DFT results

Formula & System & Functional & Remark & Share of the conduction band edge on W [%] & Spin splitting of the conduction band edge (minority minus majority) [eV] \\
\hline
rutile GeO2 (P42/mnm) with W on 6.25% of the Ge sites (2.2×10²¹ cm⁻³) & periodic array of neutral dopants, at the undoped r2SCAN lattice, site symmetry mmm, no spin-orbit coupling & TASK on r2SCAN geometries & not checked against measurements; another form is close in energy, and other methods may prefer it & 0.8 & 0.053 \\